First-principles data

AuNaTe (P6_3/mmc, #194) by HSE06 → calculated band gap 0.2 eV
Ag6AlCo (P4/mmm, #123) by EAM (force field) (remark: not the ground state) → C44 54.94 GPa, largest normal-mode wavenumber at the simulation cell's Brillouin-zone center 237.2 cm^-1, Poisson's ratio (Hill) 0.345, v_L (polycrystal) 4.168 km s⁻¹, transverse sound velocity v_t of the polycrystalline aggregate 2.025 km s⁻¹, elastic Debye temperature θ_D 267.5 K
germanium tetrafluoride (Fdd2, #43) by rev-vdW-DF2 (remark: doubtful) → length of lattice vector a 8.782 Å, b 16.77 Å, c-axis length 4.444 Å
As2FeHf4Zr2 (Amm2, #38), -3% strain applied along the [010] axis by HSE12 → calculated band gap 0.0 eV